{"compound": "monoclinic C₁₆H₁₂Te₂", "space_group": "P2₁, monoclinic", "method": "DFT (LDA)", "remark": "doubtful", "directional harmonic mean hole mass ⟨1/m_h*⟩⁻¹ [m0]": 2.844}
{"compound": "tetragonal LuNbO₄", "space_group": "I4₁/a, tetragonal", "system": "using the LuBiO₄ cell parameters", "method": "hybrid DFT (HSE06)", "calculated E_g (direct) [eV]": 5.494}
{"compound": "Zr4FeIr3", "space_group": "I4/mmm", "method": "DFT (r2SCAN)", "near-Fermi-level density of states (DOS, window half-width ≈ 0.2 eV) [states/eV per atom]": 0.600, "degree of spin polarisation around E_F [%]": 23.58, "polycrystalline shear modulus in the Voigt-Reuss-Hill approximation [GPa]": 49.05, "polycrystalline Young's modulus (Hill) [GPa]": 134.9, "single-crystal elastic constant C11 [GPa]": 257.0, "single-crystal elastic constant C12 [GPa]": 142.2}
{"compound": "Cr4Ga", "space_group": "I4/m", "method": "OFR2", "average volume per atom [A^3/atom]": 11.5}